YMnAsO6 in P312 (temperature: 300) was studied in Boltzmann equation in r2SCAN (remark: without scattering by spins), where its mean lattice thermal conductivity at 300 K by the Boltzmann equation in r2SCAN equals 13.98 W/(m K), its lattice thermal conductivity in its worst direction at 300 K by the Boltzmann equation in r2SCAN equals 11.55 W/(m K) and its ratio of the best direction's lattice thermal conductivity to the worst's at 300 K by the Boltzmann equation in r2SCAN equals 1.31.
pyrochlore Y2Ge2O7 in Fd-3m (temperature: 300) was studied in Boltzmann equation in r2SCAN, where its mean lattice thermal conductivity at 300 K by the Boltzmann equation in r2SCAN equals 7.64 W/(m K), its lattice thermal conductivity in its worst direction at 300 K by the Boltzmann equation in r2SCAN equals 7.64 W/(m K), its ratio of the best direction's lattice thermal conductivity to the worst's at 300 K by the Boltzmann equation in r2SCAN equals 1.00, its mean width of the phonons, as a share of their frequency, at 300 K by the Boltzmann equation in r2SCAN equals 2.31 % and its share of the lattice thermal conductivity that is tunnelling between modes at 300 K by the Boltzmann equation in r2SCAN equals 7.69 %.
CsRb4SnP3 in P21/c (temperature: 300) was studied in Boltzmann equation in r2SCAN+rVV10, where its mean lattice thermal conductivity at 300 K by the Boltzmann equation in r2SCAN equals 0.30 W/(m K), its lattice thermal conductivity in its worst direction at 300 K by the Boltzmann equation in r2SCAN equals 0.28 W/(m K), its ratio of the best direction's lattice thermal conductivity to the worst's at 300 K by the Boltzmann equation in r2SCAN equals 1.18, its mean width of the phonons, as a share of their frequency, in r2SCAN with dispersion forces at 300 K equals 4.9 % and its share of the lattice thermal conductivity that is tunnelling between modes in r2SCAN with dispersion forces at 300 K equals 52 %.
Within Boltzmann equation in r2SCAN, chalcopyrite ZnGeN2 (temperature: 300) is found to have a mean lattice thermal conductivity at 300 K by the Boltzmann equation in r2SCAN of 64.18 W/(m K), a lattice thermal conductivity in r2SCAN at 300 K in the worst direction of 61.6 W/(m K), a ratio of the best direction's lattice thermal conductivity to the worst's at 300 K by the Boltzmann equation in r2SCAN of 1.13, a mean width of the phonons, as a share of their frequency, at 300 K by the Boltzmann equation in r2SCAN of 0.65 % and a share of the lattice thermal conductivity that is tunnelling between modes at 300 K by the Boltzmann equation in r2SCAN of 0.51 %.